Calculated properties

A Ta-for-Al substitution (TaAl) in α-Al₂O₃ (R3̄c, no. 167) (charge -3, spin 1/2, about C1 symmetry, nucleus: Al with 6 O at 1.86 to 2.07 Å, 3.59 Å from the atom with the most spin) was studied in HSE06 (remark: this charge is never the stable one; the isotropic part lacks core polarization), where its ²⁷Al principal hyperfine constant Aii (smallest in magnitude) equals 11.3 MHz, its intermediate-magnitude principal component of A(²⁷Al) equals 11.7 MHz and its aluminum-27 A-tensor principal value with the largest magnitude equals 14.1 MHz.